Simulation summary

RPBE gives one Ni atom adsorbed on two epitaxial Ni monolayers constrained to the in-plane lattice of their Co(0001) substrate (remark: not checked against measurements; the added element's arrangement is assumed) an adatom migration barrier for hopping in the most favorable direction of 0.082 eV. PBEsol predicts that an Ir(100) substrate with a pseudomorphic Re coating (remark: the same calculation in r2SCAN+rVV10 missed its lab check on wetting) has a layer 1 addition energy per atom, relative to the equilibrium bulk metal (negative: wets) of 0.35 eV, a ΔEf (ML 2) per atom vs. unstrained bulk metal of -0.02 eV, a ΔEf (ML 3) per atom vs. unstrained bulk metal of -0.03 eV, an energy per unit area to cover the bare substrate with one monolayer taken from the bulk metal of 0.76 J/m2, an Eb per atom at 1 ML vs. free atoms (positive = bound) of 8.44 eV and an energy of the substrate-capped first monolayer relative to the uncapped overlayer, per film atom of -0.99 eV. r²SCAN+rVV10 gives the reaction HCl(g) → HCl(surface, split or whole) on OH-bearing a-SiO₂ + 0.7 HCl(ads)/nm² in a rearranged geometry (surface unit cell of 1.45 nm²) (remark: not checked against measurements; one patch of a glass that a learned potential made) an integral reaction energy at this coverage, averaged from zero coverage of -0.49 eV. optB88-vdW//rev-vdW-DF2 gives the surface reaction NH_ads + O_ads → OH_ads + N_ads on Mo(110) (remark: the same calculation in rev-vdW-DF2 missed its lab check) an activation energy relative to the separately adsorbed reactants of 1.65 eV. r²SCAN gives wurtzite-structure AlN containing 8.33 at.% beryllium and 8.33 at.% germanium relative to total cations (fully relaxed Al₄₀Be₄Ge₄N₄₈ supercell, one special quasi-random structure) (remark: not checked against measurements) a unit-cell edge length a of 3.091 Å and a unit-cell edge c of 4.958 Å. r²SCAN + SOC + Boltzmann transport with a constant relaxation time gives C14 Os₂Sc (DFT-r2SCAN optimised crystal structure) (remark: the same calculation in r2SCAN missed its lab check on Hall coefficients for a constant mean free path; a component's sign depends on the scattering that is assumed; so anisotropic that a polycrystal's value can lie far from the mean) an ordinary Hall coefficient R0 at 295 K in a weak field parallel to a (negative for electron-like carriers) of 0.234 ×10⁻¹⁰ m³/C, a 295 K low-field ordinary Hall coefficient (B along c, electrons negative, holes positive) of -2.60 ×10⁻¹⁰ m³/C and a low-field ordinary Hall constant at 295 K, averaged over field directions (positive if hole-like) of -0.711 ×10⁻¹⁰ m³/C. LDA on rescaled PBEsol geometries gives the step running along the [11̄0] direction on the (110) facet of AlRu [Pm3̄m, No. 221] (unreconstructed single-layer step, vicinal (2 2 1̄) surface, terrace width 6.0 Å, most stable edge termination in PBEsol at mid-range chemical potentials, lowest-coordinated atom 7-fold Al, excess of 0.5 Al atoms per period relative to bulk plus terraces) (remark: the same calculation in r2SCAN+rVV10 missed its lab check) a step-edge formation energy per repeat (Δμ at the centre of the window between the elemental limits) of 150 meV, a step line energy at the midpoint of the chemical potential range bounded by the pure elements of 35.8 meV/Å, a ruthenium-rich step-edge formation energy per repeat (μ_Ru at its pure-element value) of 464 meV and an aluminum-rich step-edge formation energy per repeat (μ_Al at its pure-element value) of -164 meV. HSE06 ΔSCF on r²SCAN geometries gives an O atom (neighbours Ga at 1.89 Å (which has 4 O), In at 2.14 Å (5 O), In at 2.26 Å (5 O), Zn at 2.28 Å (4 O); 2.5 Å from the defect) at an O vacancy holding one H (charge +1; as H on metal; the missing O was bonded to 2 In, 1 Ga and 1 Zn; nearest metals In at 2.1 Å, Zn at 2.2 Å, In at 2.2 Å, Ga at 2.4 Å and In at 3.6 Å) in amorphous oxide with a metal composition of In:Ga:Zn = 10:1:1 (remark: not checked against measurements; a learned potential made the glass; without the cell's charged background, about 0.2 eV higher per unit of positive charge) a ΔEB(O 1s) with respect to the pristine-film O average of 0.82 eV. r²SCAN-D4/SMD//B3LYP-D4 predicts that aqueous Ge–O bond hydrolysis in the SiGe oxide cluster model Ge(OH)₃-OSiH₃ (extra explicit H2O: 3, medium: pure water, mechanism: associative) (remark: this method missed its lab check; in ωB97M-V/SMD it lies below a neighboring minimum, so is no barrier from that side) has a free energy of the second transition state (2 hydrogen transfers) with respect to the isolated reactants at 25 °C of 27.3 kJ/mol, a relative Gibbs energy of the third transition state (hydrogen transfer, 25 °C, separated reactants = 0) of 31.3 kJ/mol and a ΔG‡ of TS4 (Ge–O bond scission) measured from the separated reactants at 25 °C of 37.4 kJ/mol. RPBE-D3//r²SCAN+rVV10 predicts that the RuO₄/α-MoO₃(010) adsorption system, bare surface (molecular adsorption, coverage 0.77 nm⁻²) (remark: not checked against measurements) has an adsorption energy (negative if bound) of -0.32 eV. RPBE gives Zn lattice diffusion in face-centred cubic Al (remark: the same calculation in r2SCAN missed its lab check) an E(substitutional Zn) − E(most stable Zn state there) of 0.00 eV and an excess energy of the Zn_Al–V_Al defect complex over the most favorable Zn state there of 0.60 eV. ωB97X-D3(BJ) gives gaseous HfMe2⁺ (doublet, cation of: dimethylhafnium) a Hf partial atomic charge (Hirshfeld) of 1.07 e, a net charge on each methyl ligand from Hirshfeld population analysis of -0.04 e, an unpaired spin population on hafnium from Hirshfeld analysis of 0.94 and a Hirshfeld spin population on each methyl ligand of 0.03. r²SCAN+rVV10 gives the reaction [C4H9N]H* + Ru(EtCp)2 → [C4H9N]Ru(EtCp)* + EtCpH (Ru(EtCp)2 = bis(ethylcyclopentadienyl)ruthenium) at a full inhibitor layer of butylamine (bound by BuNH2 → C4H10N* + ½ H2; 5.6 per nm²) on bare TiN(100) slab (1.78 nm² surface unit cell) (remark: not checked against measurements; a structure isn't fully relaxed; from a constrained structure, not a true saddle) an apparent barrier (transition state vs. separated reactants) of 6.82 eV. HSE06 on r²SCAN geometries predicts that a Zn atom (bonded to 4 O; 3.52 Å from the defect) at an O vacancy holding one H (charge +1; as H on metal; the missing O was bonded to 4 Zn; nearest metals Zn at 1.8 Å, Zn at 1.9 Å, Zn at 1.9 Å, Zn at 2.7 Å and Ga at 3.8 Å) in amorphous Ga-Zn-O with Ga:Zn = 1:5 (remark: such values missed their lab check; a learned potential made the glass) has a ⁶⁷Zn C_Q of 31.9 MHz. r²SCAN+rVV10 gives the reaction [C6H6N]* + HfCl4 → Cl* + [C6H6N]HfCl3 at a full inhibitor layer of aniline (bound by aniline + OH* → C6H6N* + H2O; 4.5 per nm²) on a-Al₂O₃ slab with 7.2 surface OH per nm² (1.11 nm² surface unit cell) (remark: not checked against measurements; from a constrained structure, not a true saddle; one patch of a glass that a learned potential made; the constraint may raise the top; the slab has a lower form; the true top may be higher) an apparent barrier (transition state vs. separated reactants) of 1.78 eV and an activation energy Ea referenced to the adsorbed state of 2.11 eV. PBE0-D3(BJ)//ωB97X-D3(BJ) predicts that the gas-phase dissociative electron attachment e⁻ + Hdmamp → CH2NMe2⁻ + (CH3)2COH (parent molecule: 1-dimethylamino-2-methyl-2-propanol) (remark: not checked against measurements) has a thermochemical threshold at 0 K of 3.45 eV. r²SCAN+rVV10 gives AlN (wurtzite), Gd content 16.7% of cation sites ((0001) film, -2% epitaxial strain, one Al₄₀Gd₈N₄₈ SQS supercell) (remark: not checked against measurements) an ε11^S (static, ⊥ c) of 9.23 and a κ33 (static, fixed strain) of 10.95. optB88-vdW//rev-vdW-DF2 predicts that the SiCl* adlayer on C49-TiSi₂(021) (Si termination, a < c < b) (1.36 nm² surface supercell) (remark: not checked against measurements; the surface itself rearranges) has an integral formation energy per adsorbate at 5.2 nm⁻² coverage, vs. SiH₄(g), HCl(g) and H₂(g) of -1.30 eV and an integral formation energy per adsorbate at 8.1 nm⁻² coverage, vs. SiH₄(g), HCl(g) and H₂(g) of -1.18 eV. r²SCAN on HSE06 geometries gives the Feᵢ–Hᵢ pair in Si (charge +2, spin 3/2, about Cs symmetry, nucleus: Si with 4 Si at 2.35 to 2.39 Å and 1 Fe at 2.81 Å, 2.81 Å from the atom with the most spin) an integrated spin magnetization in the atom's Voronoi volume of -0.011 electrons. RPBE//rev-vdW-DF2 gives the reaction AlH3Cl* → AlH3* + Cl* on Ir(111) (remark: a bond is so stretched that an adsorbate may be little more than its pieces; the barrier may be far too high, as the path may not begin at the reactant's lowest pose) an intrinsic activation energy of the surface step, from the adsorbed reactant of 1.54 eV. scalar-relativistic r²SCAN gives an isolated neutral Ba–Ta atom pair (most stable electronic state found) an E(HOMO) at a distance of 2.6 Å of -2.77 eV. r²SCAN predicts that defect complex of an oxygen vacancy and an added sulfur atom near the a-Al₂O₃/a-In₃GaZn₂O₈ heterointerface (a-Al₂O₃ side of interface 1, d = 0.4 Å) (remark: one site in one model; a lower structure may be missing; not checked against measurements) has a passivation reaction energy (negative if exothermic) exchanging atoms with orthorhombic S8 (Fermi level at mid-gap of amorphous In3GaZn2O8) of 1.88 eV and a passivation reaction energy (negative if exothermic) from H₂S, releasing H₂, Fermi level at mid-gap of amorphous In₃GaZn₂O₈ of 2.16 eV. LAK on r²SCAN geometries gives an O atom (bonded to 4 In; 2.93 Å from the defect) at an O vacancy holding one H (charge -1; as H on metal; the missing O was bonded to 3 In; nearest metals In at 1.8 Å, In at 1.9 Å, In at 2.2 Å, In at 3.5 Å and In at 3.5 Å) in non-crystalline In₂O₃ (remark: such values missed their lab check; a learned potential made the glass; it may ionize in a larger cell; metals trap two of the electrons, and in HSE06 such forms are almost never as stable as charge +1) a C_Q(¹⁷O) of -1.05 MHz. HSE06 on r²SCAN geometries predicts that a single interstitial K atom in a-MgAl₂O₄ (EF = E_CBM − Eg/2) (remark: not checked against measurements; a learned potential made the glass) has a lowest-energy charge state of 1 e.